Simulation summary

Au5Ca4Si3 (Cm)
functional: OFR2
density of electronic states g(E) within roughly 0.4 eV on either side of the Fermi level: 0.333 states/eV per atom

In2BiS (Fddd)
functional: r2SCAN+rVV10
density of electronic states g(E) within roughly 0.4 eV on either side of the Fermi level: 0.291 states/eV per atom

AlFeNiTi (F-43m), neutral missing Fe atom, 32-atom supercell
functional: DFT-LDA
density of electronic states g(E) within roughly 0.4 eV on either side of the Fermi level: 0.735 states/eV per atom
spin polarization near the Fermi level: 2.50 %
net spin magnetization integrated over the cell: 1.128 Bohr magnetons
max. atomic spin moment m_s: 0.161 Bohr magnetons

SrZn3Sb3 (R-3), neutral Zn-on-Sb antisite, 28-atom cell
functional: r²SCAN
density of electronic states g(E) within roughly 0.4 eV on either side of the Fermi level: 0.234 states/eV per atom